cubic TiFe3 (space group No. 225) was studied in phonons alone in PBEsol, with the spins held in order, at 300 K, where its phonon-limited electrical resistivity at 300 K equals 21.56 μΩ-cm and its electronic mean free path ℓ (300 K, phonon scattering only) equals 6.7 nm.
Within phonons alone in PBEsol, with the spins held in order, at 300 K, cubic Fe3Sn (space group No. 221) is found to have a phonon-limited electrical resistivity at 300 K of 33.07 μΩ-cm and an electronic mean free path ℓ (300 K, phonon scattering only) of 6.6 nm.
Within phonons alone in PBEsol, with the spins held in order, at 300 K, hexagonal MnNiGa is found to have a phonon-limited electrical resistivity at 300 K of 11.16 μΩ-cm and an electronic mean free path ℓ (300 K, phonon scattering only) of 15.5 nm.
cubic Rh2FeIn (space group No. 225) was studied in phonons alone in PBEsol, with the spins held in order, at 300 K, where its phonon-limited electrical resistivity at 300 K equals 7.14 μΩ-cm and its electronic mean free path ℓ (300 K, phonon scattering only) equals 46.9 nm.